Calculated properties

Q: What does AMSET without the carriers' screening of phonons (r2SCAN's bands fitted to HSE06's, with spin-orbit coupling) give for Na3BP2 (space group P21/c, monoclinic)?
A: The share of polar phonons in the pure crystal's scattering of holes at 600 K is 97 %, the ratio of the best axis's peak power factor with holes at 600 K by AMSET to the worst axis's at that doping is 4.0, the peak power factor with holes at 600 K by AMSET along the best axis is 3.1 μW/(cm K²), the conductivity with 10¹⁹ holes per cm³ at 600 K by AMSET is 3 S/cm and the mobility with 10¹⁹ holes per cm³ at 600 K by AMSET is 2 cm²/(V s).

Task: estimate the r²SCAN result for ZnCo2Zr2 (space group Immm, orthorhombic).
Answer: density 7.67 g/cm³, energy above competing phases 40 meV/atom, cohesive energy 4.74 eV/atom and states at Fermi level 0.58 per eV per atom

Task: estimate the r²SCAN result for the (100) facet of SnCd3K2P4 (space group Cm, monoclinic).
Answer: surface energy 0.44 J/m²

Q: What does r²SCAN give for AlMn2 (space group I4/mmm, tetragonal)?
A: The largest atomic moment is 3.12 μB, the magnetisation is 0.00 T, the size of the spin polarisation at Fermi level is 0.00 % and the lead of parallel spins over the best other order is -41 meV per magnetic atom.

Task: estimate the HSE06 result for silver indium tungstate (AgInW2O8) (space group P2/c, monoclinic) (remark: without LO-TO splitting).
Answer: highest zone-center phonon frequency 993 cm⁻¹

Q: What does r2SCAN+rVV10 give for weberite-type TaSm3O7 (space group C2221, orthorhombic)?
A: The density is 8.04 g/cm³ and the energy above competing phases is -31 meV/atom.

Task: estimate the r²SCAN result for GdKTe2 (space group R-3m, rhombohedral).
Answer: net magnetic moment 0.00 μB per atom

Task: estimate the r²SCAN result for RuZnLaSrO6 (space group Pc, monoclinic).
Answer: calculated band gap 1.49 eV